Simulation summary

| formula | symmetry | functional | result |
|---|---|---|---|
| GaPtSi | P4/nmm | r²SCAN | V_zz(Si) -0.27 ×10²¹ V/m² |
| Sc2Ir | Pnma | r²SCAN | V_zz(Ir) -16.2 ×10²¹ V/m²; EFG asymmetry (Ir) 0.14; magnitude of C_Q(Ir) 320 MHz; highest-frequency Ir NQR line 160 MHz |
| AuMg3Zn2 | P4/mmm | r²SCAN | V_zz(Au) -4.65 ×10²¹ V/m²; EFG asymmetry (Au) 0.00; magnitude of C_Q(Au) 61.5 MHz; highest-frequency Au NQR line 30.8 MHz |
| AuNaO2 | Cmcm | r²SCAN | V_zz(Au) -7.86 ×10²¹ V/m²; EFG asymmetry (Au) 0.69 |
| PdPtSn2Sr | I-4m2 | r²SCAN | V_zz(Pt) 2.14 ×10²¹ V/m²; EFG asymmetry (Pt) 0.00 |
| GaPtScY | Amm2 | r²SCAN | V_zz(Pt) 29.3 ×10²¹ V/m²; EFG asymmetry (Pt) 0.37 |
| IrO4Pt | I41md | r²SCAN | V_zz(Ir) 21.3 ×10²¹ V/m²; EFG asymmetry (Ir) 0.70; magnitude of C_Q(Ir) 421 MHz; highest-frequency Ir NQR line 227 MHz |
| Au3Ir2Zr3 | P-62m | r²SCAN | V_zz(Ir) 25.4 ×10²¹ V/m²; EFG asymmetry (Ir) 0.00 |
| AuPt3Sn6 | R-3m | r²SCAN | V_zz(Au) -25.4 ×10²¹ V/m²; EFG asymmetry (Au) 0.00; magnitude of C_Q(Au) 336 MHz; highest-frequency Au NQR line 168 MHz |
| AlLaMgPt | Cmc21 | r²SCAN | V_zz(Pt) 41.1 ×10²¹ V/m²; EFG asymmetry (Pt) 0.12 |
| Au6Ba12Mg | Im-3 | r²SCAN | V_zz(Mg) 0.17 ×10²¹ V/m²; EFG asymmetry (Mg) 0.17 |
| Hg2IrNa3O6 | C2/m | r²SCAN | V_zz(Hg) 23.4 ×10²¹ V/m²; EFG asymmetry (Hg) 0.49; magnitude of C_Q(Hg) 219 MHz; highest-frequency Hg NQR line 114 MHz; V_zz(Ir) 10.4 ×10²¹ V/m²; EFG asymmetry (Ir) 0.04 |